adsorbed cyclo[CH(SiCl3)CHCHCHCH] on the Si-terminated TaSi2(10-12) surface
functional: optB88-vdW//rev-vdW-DF2
remark: the same calculation in rev-vdW-DF2 missed its lab check
adsorption energy (negative if bound): -1.28 eV
formation energy (against HCl(g), SiH4(g), CH4(g) and H2(g)): 2.04 eV

H2O adsorbed on a β-Si3N4(10-10) surface terminated with 4.5 NH2 nm⁻² and 4.5 NH nm⁻², coverage 0.76 per nm², intact
functional: CCSD(T)-corrected RPA+rSE//r2SCAN+rVV10
remark: not checked against measurements
adsorption energy (negative if bound): -0.51 eV

zinc adatom on the (111) surface of nickel
functional: r2SCAN+rVV10//rev-vdW-DF2
remark: the same calculation in rev-vdW-DF2 missed its lab check
adsorption energy (negative if bound): -1.83 eV
formation energy (against Zn(s)): -0.15 eV

atomic Br adsorbed on Mo/N-terminated β-Mo2N(001)
functional: RPBE//rev-vdW-DF2
remark: the same calculation in rev-vdW-DF2 missed its lab check
adsorption energy (negative if bound): -3.29 eV
formation energy (against HBr(g) and H2(g)): -1.70 eV

Ta(NMe2)5 adsorbed on TiN(111), with a full layer of O in the places of the next N, and H on one O in three, coverage 0.62 per nm², intact
functional: rev-vdW-DF2
remark: not checked against measurements; an idealized termination; at best metastable, as a reacted form is lower in r2SCAN+rVV10
adsorption energy (negative if bound): -0.81 eV

Al(CH3CH(CH2)CH3)2(CH3CH(CH3)O) adsorbed on Al-terminated γ-TiAl(110)
functional: optB88-vdW//rev-vdW-DF2
remark: the same calculation in rev-vdW-DF2 missed its lab check; some starts fell apart, so it may be short-lived
adsorption energy (negative if bound): -2.16 eV
formation energy (against Al(s), CH4(g), H2O(g) and H2(g)): 4.01 eV

H2O on wurtzite ZnO(0001) fluorinated with 5.6 nm⁻² bridging F, coverage 0.92 per nm², intact
functional: ωB97M-V//r2SCAN+rVV10
remark: not checked against measurements; the slab has an unscreened polarization field; a bond of the surface opens
adsorption energy (negative if bound): -1.06 eV

dicobalt hexacarbonyl tert-butylacetylene adsorbed on amorphous SiO2 with 4.1 Si-CH3 per nm², coverage 0.69 per nm², intact
functional: ωB97M-V//r2SCAN+rVV10
remark: not checked against measurements; one small patch, and a learned potential made the glass
adsorption energy (negative if bound): -0.78 eV

RuCp2 adsorbed on Ge(100)-(2×1), with one OH and one H on each dimer, and every OH on the same side of the row, coverage 0.78 per nm², intact
functional: HSE06-D3//r2SCAN+rVV10
remark: not checked against measurements
adsorption energy (negative if bound): -0.72 eV

atomic chlorine adsorbed on rhodium (211) with CO preadsorbed at 5.6 per nm², 1.07 nm² cell
functional: optB88-vdW//rev-vdW-DF2
remark: the same calculation in rev-vdW-DF2 missed its lab check on clean surfaces
adsorption energy (negative if bound): -3.34 eV
change in adsorption energy from the clean surface (positive if weaker): 0.49 eV

HF adsorbed on aminated monoclinic HfO2(001), with 3.8 bridging NH2 and 3.8 bridging OH per nm², coverage 0.95 per nm², intact
functional: ωB97M-V//r2SCAN+rVV10
remark: not checked against measurements; the surface is metastable, as it has a lower form; at best metastable, as a reacted form is lower in r2SCAN+rVV10
adsorption energy (negative if bound): -0.38 eV

SiMe3(NMe2) adsorbed on bare hexagonal La2O3(0001), coverage 0.83 per nm², intact
functional: RPBE-D3//r2SCAN+rVV10
remark: not checked against measurements
adsorption energy (negative if bound): -0.88 eV

H2O adsorbed on Si(100)-(2×1), with one Cl on each dimer atom, coverage 0.85 per nm², intact
functional: rev-vdW-DF2//r2SCAN+rVV10
remark: not checked against measurements
adsorption energy (negative if bound): -0.32 eV

C2H2 on oxygen-covered, Al-terminated θ-CuAl2(001) (O coverage 13.7 nm⁻²), 1.46 nm² cell
functional: RPBE//rev-vdW-DF2
remark: the same calculation in rev-vdW-DF2 missed its lab check on clean surfaces; the surface itself rearranges; the layer rearranges into a lower form than its reference; an adsorbed state may be short-lived; the layer has a lower arrangement that the search missed; may include a further rebuilding of the surface
adsorption energy (negative if bound): -0.33 eV
change in adsorption energy from the clean surface (positive if weaker): 1.40 eV

H2O on am-Al2O3 with a surface OH concentration of 7.2×10¹⁴ cm⁻², coverage 0.90 per nm², intact
functional: rev-vdW-DF2//r2SCAN+rVV10
remark: not checked against measurements; one small patch, and a learned potential made the glass; the surface is metastable, as it has a lower form
adsorption energy (negative if bound): -0.81 eV

Ir(acac)3 adsorbed on Ir(111) precovered with 1.2 acac per nm², 1.61 nm² cell, acac: acetylacetonate
functional: r2SCAN+rVV10//rev-vdW-DF2
remark: the same calculation in rev-vdW-DF2 missed its lab check on clean surfaces
adsorption energy (negative if bound): -2.54 eV
change in adsorption energy from the clean surface (positive if weaker): 0.52 eV

CH3CHO adsorbed on Co/Si-terminated CoSi2(110)
functional: rev-vdW-DF2
remark: this method missed its lab check
adsorption energy (negative if bound): -1.73 eV
formation energy (against CH4(g), H2O(g) and H2(g)): 0.82 eV

B-precovered Mo(110) (23.2 B per nm²) with adsorbed MoBr4, 1.12 nm² cell
functional: optB88-vdW//rev-vdW-DF2
remark: the same calculation in rev-vdW-DF2 missed its lab check on clean surfaces
adsorption energy (negative if bound): -0.81 eV

SiMe3Cl adsorbed on a free monolayer of WSe2, coverage 0.66 per nm², intact
functional: r2SCAN+rVV10 in VASP
remark: not checked against measurements
adsorption energy (negative if bound): -0.38 eV

HfCp(NMe2)3 adsorbed on bare Cu2O(111), coverage 0.81 per nm², intact
functional: rev-vdW-DF2//r2SCAN+rVV10
remark: not checked against measurements; partly dissociated, with a bond stretched by over 18%; distant slab atoms move, so it may depend on the cell's size; the surface is metastable, as it has a lower form
adsorption energy (negative if bound): -2.77 eV

SiH4 on pristine rutile-type GeO2(110), coverage 0.93 per nm², intact
functional: RPBE-D3//r2SCAN+rVV10
remark: not checked against measurements; depends on the slab's thickness; at best metastable, as a reacted form is lower in r2SCAN+rVV10
adsorption energy (negative if bound): -0.36 eV

RuCp2 adsorbed on Co(0001), with a full layer of H in fcc hollows, coverage 1.19 per nm², intact
functional: r2SCAN+rVV10
remark: not checked against measurements
adsorption energy (negative if bound): -0.58 eV

AlHF2 adsorbate on W(110)
functional: RPBE//rev-vdW-DF2
remark: the same calculation in rev-vdW-DF2 missed its lab check
adsorption energy (negative if bound): -1.95 eV
formation energy (against Al(s), HF(g) and H2(g)): -4.03 eV

MeSH adsorbed on hydroxylated monoclinic ZrO2(-111), with 4.5 bridging OH per nm², coverage 0.75 per nm², intact
functional: RPBE-D3//r2SCAN+rVV10
remark: not checked against measurements; at best metastable, as a reacted form is lower in r2SCAN+rVV10
adsorption energy (negative if bound): -0.76 eV